{"compound": "gas-phase dissociative ionization e⁻ + Hf(vinyl)Cl3 → Hf(vinyl)Cl2 + Cl⁺ + 2 e⁻", "method": "CCSD(T)//ωB97X-D3(BJ)", "remark": "not checked against measurements", "thermochemical threshold energy at 0 K [eV]": 18.14}
{"compound": "gas-phase dissociative ionization e⁻ + TaF4(NHtBu) → TaF3(NHtBu) + F⁺ + 2 e⁻", "method": "B2GP-PLYP-D3(BJ)//ωB97X-D3(BJ)", "remark": "not checked against measurements", "thermochemical threshold energy at 0 K [eV]": 23.58}
{"compound": "e + Rh(SiH3)(CO)4 → CO + Rh(SiH3)(CO)3+ + 2e (dissociative ionization, gas phase)", "method": "ωB97M-V//ωB97X-D3(BJ)", "remark": "not checked against measurements; far from the other functionals", "thermochemical threshold energy at 0 K [eV]": 8.73}
{"compound": "gas-phase dissociative ionization e⁻ + MoO2Cl2(OMe2) → MoO2Cl2⁺ + Me2O + 2 e⁻", "method": "B2GP-PLYP-D3(BJ)//ωB97X-D3(BJ)", "remark": "not checked against measurements", "thermochemical threshold energy at 0 K [eV]": 12.50}